| Compound | Space group | System | Theory | Average electron effective mass [m_0] |
|---|---|---|---|---|
| triclinic TiSOCl₆ | P-1 | pressure: 2 GPa | rev-vdW-DF2 | 1.92 |
| trigonal Yb₂O₂S | P-3m1 | pressure: 12 GPa | DFT-r2SCAN | 0.64 |
| triclinic C₅H₄N₂O₃S₂ | P-1 | under biaxial strain of -1.2% in the (001) plane | DFT-r2SCAN | 2.26 |
| C7H4Br2O | P21/m | - | r2SCAN+D3(BJ) | 6.14 |
| triclinic C₁₀H₆Cl₂N₂S₂ | P-1 | pressure: 3 GPa | SCAN+rVV10 | 0.77 |
| triclinic AuGaClBr₃ | P1 | - | DFT-HSE06 | 0.47 |
| monoclinic RuO₄ | C2/c | - | r2SCAN+rVV10 | 2.35 |
| tetragonal CdMgS₂ | I-42d | same cell size and shape as PbMgS₂ | SCAN+rVV10 | 0.21 |